DFT results

* C$_7$H$_8$O [P2$_1$]: r2SCAN+D3(BJ) electron effective mass m* 1.76 m_0
* PdCuGa$_2$ [P4/mmm]: r2SCAN+SOC density of electronic states g(E) within roughly 0.2 eV on either side of the Fermi level 0.286 states/eV per atom, mean magnitude of the group velocity on the Fermi surface 8.831 10⁵ m/s